DFT results

PBEsol+DMFT run on Fe9Al2Pt (space group P-3m1), at the lattice parameters of Fe9Al2In finished: calculated energy gap = 0.0 eV
GGA-PBEsol run on BaGa4O7 (space group Pmn21), -1% biaxial strain in the (001) plane finished: calculated energy gap = 2.8 eV
r2SCAN+SOC run on ordered Hf0.75Ti0.25TaSi (space group Amm2), +2% (001) biaxial strain, out-of-plane dimension fixed finished: calculated energy gap = 0.0 eV
HSEsol run on TiRuPtZn (space group F-43m) finished: calculated energy gap = 0.0 eV